Computed values

Q: What does DFT-r2SCAN give for orthorhombic BaZnOS (space group #63) (ε_[100] = -1%, uniaxial)?
A: The maximum distance from S to its first-shell neighbors is 2.316 Å and the average transverse strain is 0.291 %.

Task: estimate the PBE+D3(BJ) result for orthorhombic ordered W0.25Mo0.75S2 (space group #44) (+0.8% (010) biaxial strain).
Answer: maximum distance from S to its first-shell neighbors 2.412 Å and strain along the (010) plane normal -0.259 %

Task: estimate the PBE+D3(BJ) result for monoclinic ordered Hf0.75Zr0.25S2 (space group #12) (ε_[001] = -0.8%, uniaxial).
Answer: maximum distance from S to its first-shell neighbors 2.553 Å and average transverse strain 0.137 %

Task: estimate the PBE+D3(BJ) result for monoclinic SiS2 (space group #14) (+0.5% (100) biaxial strain).
Answer: maximum distance from S to its first-shell neighbors 2.148 Å and strain along the (100) plane normal -0.209 %

Task: estimate the DFT-PBEsol result for orthorhombic titanium molybdenum sulfide (TiMoS5) (space group #31) (remark: doubtful: the cell's symmetry or starting geometry may have kept it from a lower structure).
Answer: maximum distance from S to its first-shell neighbors 2.488 Å

Q: What does rev-vdW-DF2 give for monoclinic WMo3S4Se4 (space group #6) (+1% (001) biaxial strain)?
A: The maximum distance from S to its first-shell neighbors is 2.432 Å and the strain along the (001) plane normal is -0.440 %.

Task: estimate the DFT-PBEsol result for Mg3HgSTe3 (space group Pmm2) (-0.5% uniaxial strain along [100]).
Answer: maximum distance from S to its first-shell neighbors 2.630 Å and average transverse strain 0.173 %

Q: What does PBE+D3(BJ) give for monoclinic W3SnS6Se2 (space group #6) (+2% (001) biaxial strain)?
A: The maximum distance from S to its first-shell neighbors is 2.613 Å and the strain along the (001) plane normal is -0.827 %.

Task: estimate the rev-vdW-DF2 result for monoclinic nickel gallium sulfide (NiGa2S4) (space group #12) (ε_[010] = +1.5%, uniaxial).
Answer: maximum distance from S to its first-shell neighbors 2.406 Å and average transverse strain -0.356 %

Task: estimate the rev-vdW-DF2 result for monoclinic ordered PdSe0.5S1.5 (space group #7) (+0.8% (001) biaxial strain).
Answer: maximum distance from S to its first-shell neighbors 2.353 Å and strain along the (001) plane normal -0.235 %

Q: What does DFT-PBE give for marcasite FeS2 (+1.5% (001) biaxial strain)?
A: The maximum distance from S to its first-shell neighbors is 2.294 Å and the strain along the (001) plane normal is -0.714 %.

Q: What does DFT-r2SCAN give for monoclinic Ge2Sb2S5 (space group #8) (-2% (001) biaxial strain)?
A: The maximum distance from S to its first-shell neighbors is 3.260 Å and the strain along the (001) plane normal is 1.050 %.

Q: What does rev-vdW-DF2 give for orthorhombic Sr2Pb2O3S (space group #42) (+1.6% (001) biaxial strain)?
A: The maximum distance from S to its first-shell neighbors is 2.894 Å and the strain along the (001) plane normal is -2.152 %.

Task: estimate the DFT-PBE result for Na2Bi2S3Se (space group Imm2).
Answer: maximum distance from S to its first-shell neighbors 3.176 Å

Task: estimate the PBE+D3(BJ) result for monoclinic SnGeS2Te2 (space group #6) (at p = 6 GPa).
Answer: maximum distance from S to its first-shell neighbors 2.563 Å and volume change -13.46 %

Q: What does PBE+D3(BJ) give for monoclinic NiPS3 (space group #12) (ε_[100] = +1%, uniaxial)?
A: The maximum distance from S to its first-shell neighbors is 2.047 Å and the average transverse strain is -0.199 %.

Q: What does DFT-PBE give for orthorhombic HfW3S4O4 (space group #65)?
A: The maximum distance from S to its first-shell neighbors is 2.473 Å.

Task: estimate the DFT-PBEsol result for Cd4SSeTe2 (space group Pm) (at 1 GPa).
Answer: maximum distance from S to its first-shell neighbors 2.580 Å and volume change -2.009 %

Task: estimate the PBE+D3(BJ) result for In6TeSSe4 (space group Cm) (-3.6% biaxial strain in the (001) plane).
Answer: maximum distance from S to its first-shell neighbors 2.578 Å and strain along the (001) plane normal 8.902 %

Q: What does DFT-PBE give for orthorhombic copper zinc sulfide (CuZnS2) (space group #26) (ε_[100] = -2.25%, uniaxial)?
A: The maximum distance from S to its first-shell neighbors is 2.351 Å and the average transverse strain is 0.767 %.

Q: What does DFT-PBEsol give for monoclinic sodium vanadium sulfide (NaVS2) (space group #12) (+1.5% (001) biaxial strain)?
A: The maximum distance from S to its first-shell neighbors is 2.437 Å and the strain along the (001) plane normal is -1.107 %.

Q: What does DFT-r2SCAN give for monoclinic CdSbS2Br (space group #12) (ε_[100] = +1.5%, uniaxial)?
A: The maximum distance from S to its first-shell neighbors is 3.009 Å and the average transverse strain is -0.349 %.

Task: estimate the DFT-PBE result for monoclinic AgCu4As3S4 (space group #6) (at p = 2 GPa).
Answer: maximum distance from S to its first-shell neighbors 2.426 Å and volume change -3.327 %

Q: What does PBE+D3(BJ) give for monoclinic niobium tungsten molybdenum sulfide (Nb2WMoS8) (space group #8) (ε_[001] = -4.5%, uniaxial)?
A: The maximum distance from S to its first-shell neighbors is 2.445 Å and the average transverse strain is 0.794 %.

Task: estimate the DFT-PBEsol result for monoclinic cobalt nickel tin sulfide (Co2NiSn2S2) (space group #12) (ε_[001] = +2%, uniaxial).
Answer: maximum distance from S to its first-shell neighbors 2.150 Å and average transverse strain -0.522 %

Task: estimate the DFT-r2SCAN result for monoclinic cadmium mercury zinc sulfide (Cd3HgZn2S6) (space group #8) (ε_[100] = +1.2%, uniaxial).
Answer: maximum distance from S to its first-shell neighbors 2.591 Å and average transverse strain -0.410 %

Q: What does PBE+D3(BJ) give for monoclinic Pt3S2Se4 (space group #12) (-1.6% (001) biaxial strain)?
A: The maximum distance from S to its first-shell neighbors is 2.400 Å and the strain along the (001) plane normal is 2.998 %.

Q: What does DFT-PBE give for orthorhombic tantalum sulfide (Ta3S2) (space group #39)?
A: The maximum distance from S to its first-shell neighbors is 2.548 Å.

Q: What does PBE+D3(BJ) give for SnPtS2Se2 (space group Pm) (+2.4% uniaxial strain along [010])?
A: The maximum distance from S to its first-shell neighbors is 2.625 Å and the average transverse strain is -1.163 %.

Q: What does PBE+D3(BJ) give for Mo4S3Se5 (space group Pm) (+1% uniaxial strain along [100])?
A: The maximum distance from S to its first-shell neighbors is 2.411 Å and the average transverse strain is -0.185 %.

Task: estimate the PBE+D3(BJ) result for Sb2S3 (space group Pnma) (+1.5% uniaxial strain along [010]).
Answer: maximum distance from S to its first-shell neighbors 2.678 Å and average transverse strain -0.513 %

Task: estimate the DFT-r2SCAN result for monoclinic BeZnSTe (space group #8) (+1.6% (001) biaxial strain).
Answer: maximum distance from S to its first-shell neighbors 2.387 Å and strain along the (001) plane normal -1.256 %